Computed values

O12P4RbYb (space group P2_1/c, No. 14) / HSE06 / calculated E_g 5.02 eV
BaCe2K3O6 (space group C2/m, No. 12) / r2SCAN+U / minimum Ce–O interatomic distance 2.36 Å / minimum Ba–O interatomic distance 2.67 Å / minimum K–O interatomic distance 2.69 Å
Ba3NdO9Ru2 (space group P6_3/m, No. 176) / r2SCAN / net magnetisation without the 4f contribution 0.00 μB per formula unit
Cu4Si (space group Imma, No. 74) / r2SCAN / average Bader volume of Cu 11.2 Å³ / average Bader volume of Si 13.6 Å³
Ba2Mn2OSb2 (space group P6_3/mmc, No. 194) / r2SCAN+rVV10 shifted to the HSE06 gap / RI at 589 nm (polarization ⊥ c) 4.16 / n (E ∥ c, λ = 589 nm) 3.20
Cr2S2IBr (space group Pmm2) / r2SCAN+rVV10 / spin splitting between the valence band edges 0.15 eV / E_CBM(opposite spin) − E_CBM 1.05 eV
ClLuO (space group R-3m, No. 166) / r2SCAN+rVV10 / 5d orbital population per Lu atom (occupied states) 1.3 / VBM-referenced center of mass of the occupied Lu 5d partial DOS -2.53 eV / 4f orbital population per Lu atom (occupied states) 14 / VBM-referenced center of mass of the occupied Lu 4f partial DOS -1.88 eV / 2p orbital population per O atom (occupied states) 4.9 / VBM-referenced center of mass of the occupied O 2p partial DOS -2.10 eV
As2Ni2Sr (space group P4/nmm, No. 129) / r2SCAN / lightness (L*) 72 / CIE 1976 a* coordinate 1 / yellowness (b*) 23 / chroma C* 23
La2OSe2 (space group Pnma, No. 62) / r2SCAN+rVV10 / conduction-band effective mass 0.65 mₑ
Mg4RhGa (space group I4/mcm) / r2SCAN / DOS at E_F 0.33 per eV per atom
Al8SiO14 (space group Pmc21) / r2SCAN / convex hull distance ΔE_hull 104 meV/atom / cohesive energy E_c 6.35 eV per atom / volumetric mass density 2.99 g/cm³
AsLi4Pu3S8 (space group R-3m, No. 166) / HSE06 / calculated E_g 1.98 eV
BaCm(CO3)2F (space group R-3m, No. 166) / r2SCAN / minimum C–O interatomic distance 1.28 Å / d_NN(Cm–F) 2.30 Å / minimum Ba–O interatomic distance 2.82 Å
CsMgScSe3 (space group P2_1/m, No. 11) / r2SCAN+rVV10 / valence-band hole effective mass at an angle of 4° to the reciprocal axis a* 0.61 mₑ / b-axis hole effective mass 1.4 mₑ / hole band mass in a direction inclined at 4° to [001] 2.5 mₑ
ordered ZrNiCuGa0.5Al0.5 (space group P-4m2, No. 115) / r2SCAN / 4s orbital population per Ga atom (occupied states) 1.2 / DOS-weighted average of E − E_F over occupied Ga 4s states -7.23 eV / 4p orbital population per Ga atom (occupied states) 2.7 / DOS-weighted average of E − E_F over occupied Ga 4p states -3.15 eV / 3p orbital population per Al atom (occupied states) 2.7 / DOS-weighted average of E − E_F over occupied Al 3p states -3.11 eV
BiInO2 (space group P6_3/mmc, No. 194) / r2SCAN / bare Drude plasma energy 6.43 eV / unscreened plasma energy (minimum over polarisation directions) 2.61 eV / ħω of the lowest plasmon 11.01 eV / threshold photon energy ħω_ib for interband absorption 1.84 eV / LSPR quality factor −ε′/ε″ (λ = 633 nm) 0.95 / solar absorptance at zero transmittance 41 %